silanol-terminated SiO2(101) in the α-cristobalite structure, αOH = 4.9 OH/nm² (single silanols only), reaction O-Co(C5H5)* + NH3 → O-Co(NH2)* + CpH (co-reactant's ligand exchange; following O-H* + CoCp2 → O-Co(C5H5)* + CpH; the grafted Co is bonded to one O and one OH of the surface), periodic surface cell, 1.63 nm² / r2SCAN+rVV10 (remark: the reference surface isn't in its lowest form) / transition-state interatomic distance of the Co–N bond made in the reaction: 1.95 Å / transition-state interatomic distance of the H–O bond made in the reaction: 1.78 Å / transition-state interatomic distance of the H–C bond made in the reaction: 1.23 Å / d(N–H) at the TS (bond cleaved): 1.04 Å / d(O–H) at the TS (bond cleaved): 1.62 Å / length of the shortest of 5 scissile Co–C bonds in the TS geometry: 2.05 Å